{"formula": "bare W(110) surface", "case": "ordered monolayer of the sulfonic acid C8H18O3S (R-SO3H → RSO3* + ½ H2, R = octyl), 3.54 molecules per nm², 1 per cell", "xc": "rev-vdW-DF2", "remark": "this kind of calculation missed its lab check", "monolayer thickness (from the uncoated surface's top atom to the molecules', not counting H) [Å]": 9.8}
{"formula": "bare Cu(111) surface", "case": "ordered monolayer of the thiol C6HF5S (R-SH → RS* + ½ H2, R = pentafluorophenyl), 2.6 molecules per nm², 1 per cell", "xc": "rev-vdW-DF2", "remark": "this kind of calculation missed its lab check; without the metal adatoms that real thiolates bind", "monolayer thickness (from the uncoated surface's top atom to the molecules', not counting H) [Å]": 5.5}
{"formula": "bare (001) surface of the monoclinic polymorph of WO3", "case": "ordered monolayer of the carboxylic acid C12H24O3 (R-COOH → RCOO* + H*, R = 11-hydroxyundecyl, H* on a surface anion), 3.69 molecules per nm², 2 per cell", "xc": "rev-vdW-DF2", "remark": "this kind of calculation missed its lab check; protons moved, so the layer isn't quite the equation's product", "monolayer thickness (from the uncoated surface's top atom to the molecules', not counting H) [Å]": 10.9}
{"formula": "bare monoclinic HfO2(-111)", "case": "ordered monolayer of the amine C6H7N (R-NH2 → RNH2*, R = phenyl), 2.29 molecules per nm², 1 per cell", "xc": "rev-vdW-DF2", "remark": "this kind of calculation missed its lab check", "monolayer thickness (from the uncoated surface's top atom to the molecules', not counting H) [Å]": 3.1}
{"formula": "β-Si3N4(0001) surface bearing 6.0 OH and 6.0 NH per square nanometer", "case": "ordered monolayer of the aminosilane C8H21NSi (O-H* + R-SiMe2(NMe2) → O-SiMe2R* + HNMe2, R = butyl), 2 molecules per nm², 1 per cell", "xc": "rev-vdW-DF2", "remark": "this kind of calculation missed its lab check", "monolayer thickness (from the uncoated surface's top atom to the molecules', not counting H) [Å]": 5.1}
{"formula": "bare rutile TiO2(110)", "case": "ordered monolayer of the thiol C8H18S (R-SH → RS* + H*, R = octyl, H* on a surface anion), 3.49 molecules per nm², 2 per cell", "xc": "rev-vdW-DF2", "remark": "this kind of calculation missed its lab check; sensitive to the slab's thickness; protons moved, so the layer isn't quite the equation's product", "monolayer thickness (from the uncoated surface's top atom to the molecules', not counting H) [Å]": 7.2}
{"formula": "α-quartz SiO2(0001) with 9.7 geminal silanols per nm²", "case": "ordered monolayer of the silanetriol C6H7F9O3Si (O-H* + R-Si(OH)3 → O-Si(OH)2R* + H2O, R = 1H,1H,2H,2H-perfluorohexyl), 3.25 molecules per nm², 2 per cell", "xc": "rev-vdW-DF2", "remark": "this kind of calculation missed its lab check; the silanes aren't cross-linked", "monolayer thickness (from the uncoated surface's top atom to the molecules', not counting H) [Å]": 10.6}
{"formula": "bare Mo(110)", "case": "ordered monolayer of the phosphonic acid C12H24F3O3P (R-PO(OH)2 → RPO3H* + ½ H2, R = 12,12,12-trifluorododecyl), 3.58 molecules per nm², 1 per cell", "xc": "rev-vdW-DF2", "remark": "this kind of calculation missed its lab check", "monolayer thickness (from the uncoated surface's top atom to the molecules', not counting H) [Å]": 14.2}
{"formula": "clean (0001) facet of α-phase Al2O3", "case": "ordered monolayer of the alcohol C18H38O (R-OH → RO* + H*, R = octadecyl, H* on a surface anion), 2.56 molecules per nm², 1 per cell", "xc": "rev-vdW-DF2", "remark": "this kind of calculation missed its lab check", "monolayer thickness (from the uncoated surface's top atom to the molecules', not counting H) [Å]": 12.1}
{"formula": "bare Cu2O(111)", "case": "ordered monolayer of the phosphonic acid C2H7O3P (R-PO(OH)2 → RPO3H* + H*, R = ethyl, H* on a surface anion), 4.84 molecules per nm², 3 per cell", "xc": "rev-vdW-DF2", "remark": "this kind of calculation missed its lab check; a non-stoichiometric surface may be more stable; not every molecule is bonded to the surface; protons moved, so the layer isn't quite the equation's product; includes a rearrangement of the surface", "monolayer thickness (from the uncoated surface's top atom to the molecules', not counting H) [Å]": 5.1}
{"formula": "bare Co(0001) surface", "case": "ordered monolayer of the amine C4H11N (R-NH2 → RNH2*, R = butyl), 5.44 molecules per nm², 2 per cell", "xc": "rev-vdW-DF2", "remark": "this kind of calculation missed its lab check", "monolayer thickness (from the uncoated surface's top atom to the molecules', not counting H) [Å]": 7.0}
{"formula": "bare Ta(110) surface", "case": "ordered monolayer of the phosphonic acid C8H19O3P (R-PO(OH)2 → RPO3H* + ½ H2, R = octyl), 3.72 molecules per nm², 2 per cell", "xc": "rev-vdW-DF2", "remark": "this kind of calculation missed its lab check", "monolayer thickness (from the uncoated surface's top atom to the molecules', not counting H) [Å]": 10.0}